Task: estimate the LC-ωPBE-D3(BJ)/SMD//B3LYP-D4 with no outer waters result for the aqueous conversion of [Hg(C2H4NO2)(OH)(H2O)] (distorted seesaw, singlet, ligand bound by 1 amine N and 1 carboxyl O) to [Hg(C2H4NO2)(OH)(H2O)2] (seesaw, singlet, ligand bound by 1 amine N) (balanced by liquid water; ligand, in any protonation state: glycinate) (remark: not checked against measurements).
Answer: standard Gibbs free energy change at 25 °C 25.2 kJ/mol

Task: estimate the harmonic transition-state theory on r2SCAN+rVV10//rev-vdW-DF2 result for the surface reaction Ir(CH2CHCH2)* ⟶ Ir* + CH2CHCH2* over Si-terminated IrSi (011) (b < a < c) bearing 15.3 Si per nm² of precoverage (simulation cell of 1.57 nm² in the surface plane) (remark: the same calculation in rev-vdW-DF2 missed its lab check on clean surfaces' barriers; the surface itself rearranges; an adsorbed state may be short-lived; the layer is metastable; no saddle was found on the path).
Answer: 200 °C forward rate constant, log10(k/s⁻¹) 6.9, 300 °C forward rate constant, log10(k/s⁻¹) 8.3, 400 °C forward rate constant, log10(k/s⁻¹) 9.3 and log10 of the reverse reaction rate per site in s⁻¹ at unit coverages and 300 °C 11.8

Q: What does DD-PBE0 on HSE06 geometries give for Ga_{Ge}-Si_{Ge} in tetragonal germanium(IV) oxide (charge 0, spin 1/2, about Cs symmetry, nucleus: O with 3 Ge at 1.86 to 1.92 Å, 2.6 Å from the atom with the most spin, mean of 2 alike)?
A: The a_iso(¹⁷O) is -2.01 MHz, the anisotropic part b of the ¹⁷O hyperfine interaction (A∥ = a_iso + 2b) is -4.32 MHz, the ¹⁷O CQ is 7.67 MHz and the net spin within the atom's Voronoi cell is 0.020 electrons.

Q: What does LAK on r2SCAN geometries give for an O atom (bonded to 4 Zn; 3.81 Å from the defect) at interstitial H (charge +1; as a hydroxyl; nearest metals Ga at 2.5 Å, Zn at 2.5 Å, Zn at 2.8 Å, Ga at 3.0 Å and Zn at 3.3 Å) in amorphous oxide of Ga and Zn in the atomic ratio 1:2 (remark: such values missed their lab check; a learned potential made the glass; includes a lasting rearrangement of the glass; the sign means little, as η is near 1)?
A: The NQCC C_Q for ¹⁷O is 1.91 MHz.

Q: What does transition-state theory on RPBE with PBEsol's prefactor give for a single Rh adatom at an A step (with a square microfacet) of Hf(0001) (remark: the same calculation in r2SCAN+rVV10 missed its lab check on barriers; the slab's magnetism may be an artefact)?
A: The downhill hop rate across the step edge, per path, 25 °C is 9.5e-06 s⁻¹, the downhill hop rate across the step edge, per path, 100 °C is 0.030 s⁻¹, the downhill hop rate across the step edge, per path, 250 °C is 300 s⁻¹ and the downhill hop rate across the step edge, per path, 400 °C is 49000 s⁻¹.

Q: What does RPBE give for zirconium(III) nitride (ZrN) (Fm-3m) ([100] compression with full transverse and shear relaxation) (remark: past the first instability in r2SCAN)?
A: The true stress in compression at 14% strain is 146.6 GPa, the true stress in compression at 16% strain is 185.8 GPa, the true stress in compression at 18% strain is 229.8 GPa, the true stress in compression at 20% strain is 276.4 GPa, the true stress in compression at 22% strain is 308.9 GPa and the true stress in compression at 22.8% strain is 313.9 GPa.

Q: What does RPBE on r2SCAN+rVV10 geometries give for an MFM capacitor at V = 0 (film: Pca21 HfO2 (111), both electrodes: Ru (0001)) (6 cation planes thick, hcp Ru strained to fit the film, abrupt single-domain model, polarization counted from cubic fluorite, with 1 O removed for each outermost cation at its top interface) (remark: not checked against measurements; such voltages were far off in lab checks, mostly with the wrong sign)?
A: The internal bias voltage at zero displacement field (top minus bottom electron barrier height) is -0.36 V.

Task: estimate the rev-vdW-DF2 result for the band of the N-C stretch of CH3 bonded to N (mixed with the N-C stretch of CH2 bonded to C and N; the higher in wavenumber of 2 such; one mode per cell) at the reacting site before the step (O)2Hf(NEtMe)2* + H2O → (O)2Hf(NEtMe)(OH)* + HNEtMe (earlier: Hf(NEtMe)4 binds at O-H and loses NEtMe as HNEtMe, then the grafted group loses NEtMe as HNEtMe to another O-H) on amorphous SiO2 slab bearing 4.1 OH per square nanometer of surface (lateral cell size 1.5 nm²) (remark: not checked against measurements; one small patch, and a learned potential made the glass).
Answer: absolute IR intensity A per cell (E-field perpendicular to the surface) 9.0 km/mol

Q: What does rev-vdW-DF2 give for Se at the S site of monolayer PdS2 in the pentagonal phase (free-standing) (remark: a lower bound, as the guest's own compounds aren't counted; not checked against measurements)?
A: The neutral defect formation energy under S-rich conditions, with μ_Se referenced to solid Se is 0.15 eV and the neutral defect formation energy under Pd-rich conditions, with μ_Se referenced to solid Se is -0.14 eV.

Task: estimate the HSE06 ΔSCF result for a Ge atom (bonded to 3 Si at 2.39 to 2.47 Å; 2.1 Å from the defect's centre; 7.4 Å into the Si0.75Ge0.25 from the interface) at a Ge vacancy (charge -1; spin moment 1 μB; 6.3 Å into the Si0.75Ge0.25 from the interface) in a stack of SiO2-capped Si0.75Ge0.25(001) pseudomorphically strained to silicon (remark: atoms' shifts narrowly missed their lab check; one small model of the interface; the alloy is an ordered stand-in; the mean of any spin-split line).
Answer: Ge 2p BE shift vs. the same atom without the defect -0.84 eV

Task: estimate the HISS + transition-state theory with a kT/h prefactor result for the oxygen vacancy near the interface between amorphous Al2O3 and SnO(001) (6.0 Å into the amorphous Al2O3 from interface 1, total charge +1, reaction: H in the O vacancy → the vacancy + H on a nearby anion) (remark: one path at one site in one model; not checked against measurements).
Answer: base-10 logarithm of the zero-point-corrected forward rate in s⁻¹ at 125 °C -22.8, base-10 logarithm of the zero-point-corrected forward rate in s⁻¹ at 400 °C -8.0, log10 of the reverse-reaction rate per second with zero-point vibrational energy correction, 125 °C 10.3 and log10 of the reverse-reaction rate per second with zero-point vibrational energy correction, 400 °C 11.6

Q: What does optB88-vdW//rev-vdW-DF2 give for the decomposition of H2O* to OH* + H* over Rh(211) in the presence of coadsorbed cyclopentadienyl (Cp) at 1.7 nm⁻² (simulation cell of 1.78 nm² in the surface plane) (remark: not checked against measurements; the search may have missed a lower arrangement of the layer)?
A: The reaction energy with each species adsorbed separately is -0.50 eV.

Task: estimate the HSE06 ΔSCF on r2SCAN+rVV10 geometries result for a C atom (in C2H6N; bonded to 3 H and N, and to La of the surface; C-N 1.47 Å, C-surface La 3.06 Å) of the adsorbed product of the step Hf(NMe2)4 → Hf(NMe2)3* + NMe2* on unfunctionalized (0001) face of hexagonal La2O3 (adsorbed at a surface density of 0.83 × 10¹⁴ per cm²) (remark: not checked against measurements; the product may have lower forms; a little less sure, as it converged slowly).
Answer: C 1s core-level shift (CLS) vs. C bonded to 3 H and N in gas-phase TDMAH, averaged over 8 such atoms -1.07 eV

Q: What does r2SCAN+rVV10//rev-vdW-DF2 give for the reaction (Cp)* → cyclo[CCHCHCHCH]* + H* on Si-terminated NiSi2(111) precovered with 7.8 O per nm² (1.15 nm² cell) (remark: the same calculation in rev-vdW-DF2 missed its lab check on clean surfaces' barriers; the layer has a lower arrangement that the search missed; the surface itself rearranges; counts from the reactant's rearranged layer; the search may have missed a lower arrangement of the layer; may include a further rebuilding of the surface)?
A: The ΔETS relative to the clean surface (gas-phase reference for both) is 0.23 eV.

Q: What does LAK on r2SCAN geometries give for a Zn atom (bonded to 4 O at 1.91 to 2.03 Å) (the 2nd highest in coupling of 3 such) in amorphous oxide of In and Zn in the atomic ratio 1:5 (defect-free, melt-quenched sample 4) (remark: such values missed their lab check; a learned potential made the glass)?
A: The ⁶⁷Zn quadrupolar coupling constant C_Q is -18.0 MHz.

Q: What does DFT (r2SCAN) give for a primary In recoil in ordered In0.5Ga0.5As (single 18.8 eV PKA trajectory in CuAu-ordered zinc blende, 144-atom cell, T = 0 K, struck atom bonded to 4 As, kicked about 3° off [001] and 50° from the nearest bond, line passing 2.0 Å from the As atom 1.7 Å ahead) (remark: not checked against measurements)?
A: The stored energy of the relaxed damage is 5.24 eV.

Task: estimate the DFT (r2SCAN) result for Mg_{Al}-V_{O} in rhombohedral lanthanum aluminium oxide (most stable geometry for each charge state) (remark: not checked against measurements).
Answer: (+1/0) defect level above the top of the valence band 2.85 eV

Task: estimate the TASK on r2SCAN geometries result for rutile-phase GeO2 (space group P42/mnm) with 1.04% of the O atoms replaced by F (7.5×10²⁰ cm⁻³) (periodically doped with neutral impurities, r2SCAN cell parameters from before doping, excluding SOC) (remark: not checked against measurements).
Answer: penetration of the Fermi level into the conduction band 0.825 eV

Task: estimate the DFT (r2SCAN) result for Pca2₁ HfO2 with 6.25% Ba on cation sites, compensated by vacancies on 3.12% of O sites (single-domain (111) epitaxial film at -2% in-plane biaxial strain, single Hf30Ba2O62 SQS, 1 ∥ long axis, 3 ∥ polarization defined relative to the fluorite phase) (remark: not checked against measurements).
Answer: elastic stiffness constant C11 376 GPa, elastic stiffness constant C22 335 GPa, elastic stiffness constant C33 343 GPa, elastic stiffness constant C23 102 GPa, elastic stiffness constant C13 109 GPa and elastic stiffness constant C12 137 GPa

Q: What does PBEsol ΔSCF on HSE06 geometries give for an added N atom (bonded to 2 H at 1.00 to 1.01 Å and 1 Si at 1.70 Å; 0.3 Å into the amorphous SiO2 from the Si0.75Ge0.25/SiO2 interface at the channel's upper face) at a Si dangling bond (backed by one Ge, one O and one Si) with added NH2 (charge 0; 0.3 Å into the amorphous SiO2 from the Si0.75Ge0.25/SiO2 interface at the channel's upper face) in a stack of HfO2/SiO2 on Si0.75Ge0.25(001) strained to Si (remark: atoms' shifts narrowly missed their lab check; one small model of the interface; the alloy is an ordered stand-in)?
A: The nitrogen 1s core-electron binding energy (ref. Si0.75Ge0.25 VBM, single-line experimental calibration) is 398.10 eV.

Task: estimate the r2SCAN ΔSCF on r2SCAN+rVV10 geometries result for a C atom (bonded to N and 3 C; one of 2 alike) of intact adsorbed SiH2(NHtBu)2 on clean Mo(110) surface (adsorbed at a surface density of 0.65 × 10¹⁴ per cm²) (remark: its lab check passed, but had no case like this; at best metastable, as a reacted form is lower).
Answer: EB(C 1s) (EF = 0, calibrated to one experimental line) 286.48 eV

Q: What does optB88-vdW//rev-vdW-DF2 give for the reaction Me-amd* → CH3CNCH3* + CH3N* on Al-terminated NiAl(100) (Me-amd: N,N'-dimethylacetamidinate) (remark: the same calculation in rev-vdW-DF2 missed its lab check)?
A: The activation barrier relative to the adsorbed reactant is 0.26 eV.

Task: estimate the ωB97M-V//r2SCAN+rVV10 result for the reaction Ga* + Cl* + Htfac(g) → Ga(tfac)* + HCl(g) (tfac = trifluoroacetylacetonate) at a top Ga atom (originally bonded to 3 N and 2 Cl) on GaN(0001), with three Cl for every four top Ga atoms (1.05 nm² cell) (remark: not checked against measurements; the polar slab has an unscreened field).
Answer: reaction energy of ligand uptake -0.18 eV

Q: What does r2SCAN+rVV10 give for a single Bi adatom on monolayer 1T-PtSe2 (remark: this method missed its lab check on barriers)?
A: The Ea for hopping along the fast-diffusion direction is 0.190 eV.

Task: estimate the HSE06 ΔSCF on r2SCAN+rVV10 geometries result for a Hf atom (bonded to 4 I, and to 2 F of the surface) of intact adsorbed HfI4 on fluorinated (-111) facet of m-HfO2 (θ_F = 18.3 nm⁻²) (adsorbed at a surface density of 0.76 × 10¹⁴ per cm²) (remark: its lab check passed, but had no case like this; the surface is metastable, as it has a lower form; at best metastable, as a reacted form is lower; a bond of the surface opens; less sure for a transition metal in a compound).
Answer: Hf 4f7/2 chemical shift referenced to the substrate's own Hf 4f7/2 line -0.80 eV

Q: What does hybrid DFT (HSE06) give for Al-substituted Ta site in an a-SiO2 stack with TaN(001) electrodes on both sides and 4.0 more O per square nanometre (2.1 Å from the terminating plane of the electrode at interface 1, local bonding 5 N + 1 O, density per area 8.0×10¹³ cm⁻²) (remark: one site in one model; the defect moves or rebonds away from this site; includes another atom's leaving its site)?
A: The Bader effective charge of the Al atom (negative = electrons gained) is 2.56 e.

Task: estimate the DFT (r2SCAN) result for an O atom (bonded to 1 In, 1 Ga and 1 Zn; to 2 In, 1 Ga and 1 Zn without the defect; 3.94 Å from the defect) at an O vacancy (charge +2; the missing O was bonded to 3 In and 1 Ga; nearest metals In at 2.0 Å, In at 2.2 Å, Ga at 2.4 Å, In at 2.8 Å and Zn at 3.6 Å) in amorphous InGaZnO4 of low density (4.75 g/cm³) (remark: not checked against measurements; a learned potential made the glass; includes a lasting rearrangement of the glass; without the cell's charged background, about 0.2 eV higher per unit of positive charge; with the core hole its sign may differ).
Answer: initial-state O 1s core-level shift (CLS) from the mean O binding energy in the defect-free film -0.22 eV and O 1s BE shift (initial state only, same atom, defective minus pristine) -0.04 eV

Task: estimate the r2SCAN+rVV10 result for a C atom (in C5H7O2, which has no bond to the surface; bonded to 3 H and C; one of 2 alike) of reacted acetylacetone (enol) (split into C5H7O2 (with no bond to the surface) and H (on N)) on β-Si3N4(10-10) with 4.5 NH2 and 4.5 NH per nm² (coverage 0.76 per nm²) (remark: other products may be lower).
Answer: r(C-H) 1.09 Å, C–C bond length 1.52 Å and height z (z = 0 at the top heavy atom of the adsorbate-free surface) 1.6 Å

Q: What does DFT (r2SCAN) give for the Au_{Be} defect in α-beryllium monoxide (remark: the spin is unsure)?
A: The unpaired electron number in the q = +2 state is 1, the unpaired electron number in the q = +1 state is 0.0, the unpaired electron number in the q = 0 state is 1, the unpaired electron number in the q = -1 state is 0.0, the unpaired electron number in the q = -3 state is 0.0 and the local magnetic moment on the Au atom in charge state +2, within its PAW sphere is 0.31 Bohr magnetons.

Task: estimate the ωB97M-V//ωB97X-D3(BJ) result for the gas-phase reaction Hf(MeCp)2(CH3)2 + Si(OH)(CH3)(OSiH3)2 → Hf(OSi(CH3)(OSiH3)2)(MeCp)(CH3)2 + MeCpH (second reactant: a molecular model of a silanol beside a methyl; surface modeled: a low-k organosilicate; MeCpH: 1-methylcyclopentadiene) (remark: not checked against measurements).
Answer: enthalpy change from reactants to products at 298 K -17.8 kJ/mol, reaction Gibbs energy ΔrG at 100 °C and 1 bar -20.4 kJ/mol, reaction Gibbs energy ΔrG at 200 °C and 1 bar -20.3 kJ/mol, reaction Gibbs energy ΔrG at 300 °C and 1 bar -19.9 kJ/mol and reaction Gibbs energy ΔrG at 400 °C and 1 bar -19.4 kJ/mol

Q: What does PBEsol ΔSCF on r2SCAN+rVV10 geometries give for a surface Zr atom (bonded to 6 O, and to Cl of the adsorbate; 1.6 Å below the adsorbate-free surface's top heavy atom) beside the adsorbed product of the step O-H* + TaCl5 → O-TaCl4* + HCl on hydroxylated monoclinic ZrO2(-111) surface (4.5 bridging OH/nm²) (adsorbed at a surface density of 0.75 × 10¹⁴ per cm²) (remark: its lab check passed, but had no case like this; its calibration, in a metal, may not carry over; the product may have lower forms; less sure for a transition metal in a compound)?
A: The Zr 3d5/2 core ionization energy (relative to the vacuum level of the surface with no adsorbate, calibrated using one experimental peak) is 185.58 eV.

Q: What does TASK on r2SCAN+rVV10 geometries give for F-substituted 2H-MoS2 (P63/mmc, 6.25% of the S sublattice, 2.3×10²¹ dopants/cm³) (bulk vdW solid, neutral dopant array, undoped-host lattice parameters from r2SCAN+rVV10, site point group m, SOC off) (remark: not checked against measurements; another form is close in energy, and other methods may prefer it)?
A: The energy shift upon doping of the lowest majority-spin level of the split conduction band minimum is -0.311 eV, the spectral weight carried by the lowest component of the split majority-spin conduction band edge is 14 %, the energy shift upon doping of the second-lowest majority-spin level of the split conduction band minimum is -0.064 eV, the w2 of the split conduction band minimum (majority spin) is 21 %, the majority-spin ΔECB of the third-lowest split conduction band edge level on doping is 0.026 eV and the majority-spin spectral weight of the third-lowest split conduction-band-edge level is 18 %.